DFT results

Formula  System  Method  Remark  Shortest bond length Al-Ni [Å]  Longest bond length Al-Ni [Å]  Shortest bond length Al-Al [Å]  Longest bond length Al-Al [Å]  Bond length Al-Cl (to the adsorbate) [Å]
NiAl(110) (clean surface)  surface Al atom (bonded to 6 Ni and 4 Al, and to Cl of the adsorbate; level with the adsorbate-free surface's top heavy atom; one of 4 alike) beside reacted Cl2 (split into 2 × Cl (on Al and Ni)), adsorbed at a surface density of 1.08 × 10¹⁴ per cm²  r2SCAN+rVV10  other products may be lower  2.42  2.54  2.81  2.92  2.61